When the point defect Hf_La (site 2 of 2) in La6P5S in C2/m (1 in 18) is calculated with DFT-r2SCAN (remark: doubtful), the substitution energy is 1.83 eV.
When a 2D slab of PtSe4 in P2_1/c (2 layers) is calculated with rVV10, the density of states within about 0.2 eV of the Fermi level is 0.365 states/eV per atom.
We ran DFT-r2SCAN on the (101) surface of ordered Ta0.2Nb0.8Mn in P4/mmm (11.9 Å film) (remark: doubtful: a missing or small moment may come from starting with too little spin, or none) and found that its surface energy is 3.47 J/m².
When Sn substituting for Hg in HgTe in F-43m (1 in 16) is calculated with DFT-PBEsol, the calculated gap between filled and empty levels is 0.159 eV.
We ran DFT (LDA) on the (001) surface of Ca4Mg in P-421c (15.4 Å film) and found that its work function is 2.92 eV.
We ran DFT-HSE06 on the (010) surface of CoPdNi3 in Cm (6.4 Å film) (remark: doubtful: the cells may be in different spin or electronic states, so their differences needn't come from the stated change) and found that its work function is 4.10 eV.
When Pb4GeSe5 in I4 is calculated with SevenNet-0 (machine-learned potential), the energy of formation is -0.50 eV per atom.
When the point defect v_F^{0} (site 5 of 8) in CaZn3F8 in Cm (36-atom cell, from the pure elements) is calculated with DFT-r2SCAN, the defect formation energy is 6.04 eV.
When WMo6 in I4/mmm is calculated with HISS, the density of states within about 0.2 eV of the Fermi level is 0.356 states/eV per atom.
When ErCoC in P4_2/mmc is calculated with DFT-HSE06, the calculated band gap is 0.00 eV.
When a neutral C vacancy (site 6 of 6) in Ta3NbV2C6 in P3m1 (48-atom cell) is calculated with DFT-HSE06, the density of states within about 0.4 eV of the Fermi level is 0.293 states/eV per atom.
When As substituting for Te (site 2 of 3) in Zr2Ti2Se5Te3 in P1 (1 in 9) is calculated with HSE06+D3(BJ), the density of states within about 0.4 eV of the Fermi level is 0.136 states/eV per atom.